Calculated properties

HSE06 hybrid DFT predicts that RuRh4Pt7 (P-3m1) has a mean density of states in a window of roughly ±0.4 eV centred on E_F of 1.109 states/eV per atom.
r2SCAN meta-GGA predicts that a neutral Ba interstitial in BaInTeO6 (P312) (27-atom cell) has a mean density of states in a window of roughly ±0.4 eV centred on E_F of 0.595 states/eV per atom.
MVS predicts that K substituting for La (next to 12 Ge) in La2IrGe3 (P6/mmm) (1 in 8) has a mean density of states in a window of roughly ±0.4 eV centred on E_F of 0.416 states/eV per atom.
DFT (PBEsol) gives neutral V_Se (site 2 of 2) in triclinic Sc6PtP2Se3 (P-1) (36-atom supercell) a mean density of states in a window of roughly ±0.4 eV centred on E_F of 0.537 states/eV per atom.
HSE06 hybrid DFT gives neutral V_Ir (8-fold site) in tetragonal Ir3InAl2 (P4/mmm) (24-atom supercell) a mean density of states in a window of roughly ±0.4 eV centred on E_F of 0.204 states/eV per atom.
r2SCAN meta-GGA gives neutral V_In in cubic Na3AuIn2 (Fd-3m) (24-atom supercell) a mean density of states in a window of roughly ±0.4 eV centred on E_F of 0.359 states/eV per atom.
DFT (PBEsol) predicts that Ca substituting for Sr in Sr2MgGa3Al4 (C222) (1 in 6) has a mean density of states in a window of roughly ±0.4 eV centred on E_F of 0.287 states/eV per atom.
optB88-vdW gives Pt_Al (site 2 of 2) in rhombohedral Al4Zr2C5 (R-3m) (25% Pt-doped) a mean density of states in a window of roughly ±0.4 eV centred on E_F of 0.167 states/eV per atom.
r²SCAN+rVV10 gives rhombohedral Mn3Ge (R-3m) a mean density of states in a window of roughly ±0.4 eV centred on E_F of 0.739 states/eV per atom, a DOS spin polarization near E_F of -32.01 % and a maximum atom-resolved spin moment of 3.208 Bohr magnetons. Experimentally, Mn3Ge (D0_19, P63/mmc) has an ordered moment of 2.4 μB (for Mn, 77 K, composition Mn3.4Ge).
optB88-vdW predicts that Ta3In (P4/mmm) has a mean density of states in a window of roughly ±0.4 eV centred on E_F of 0.590 states/eV per atom.
DFT (PBEsol) predicts that orthorhombic Pd4Ge (Cmmm) has a mean density of states in a window of roughly ±0.4 eV centred on E_F of 0.492 states/eV per atom.
r2SCAN meta-GGA predicts that rhombohedral YB (R-3m) has a mean density of states in a window of roughly ±0.4 eV centred on E_F of 0.701 states/eV per atom.
r2SCAN meta-GGA gives Se_S in monoclinic Ag3SF2 (C2/m) (1-in-5 replacement) a mean density of states in a window of roughly ±0.4 eV centred on E_F of 0.241 states/eV per atom.
r2SCAN meta-GGA predicts that Ga_B (7-fold site) in rhombohedral NiB4 (R-3m) (1-in-52 replacement) has a mean density of states in a window of roughly ±0.4 eV centred on E_F of 0.158 states/eV per atom.
DFT-LDA predicts that orthorhombic Pt4NiAl2Co3 (Amm2) has a mean density of states in a window of roughly ±0.4 eV centred on E_F of 1.113 states/eV per atom, a DOS spin polarization near E_F of -50.05 % and a maximum atom-resolved spin moment of 1.609 Bohr magnetons.
HISS predicts that tetragonal Ca3Pd2Ag (P4/mmm) has a mean density of states in a window of roughly ±0.4 eV centred on E_F of 0.321 states/eV per atom.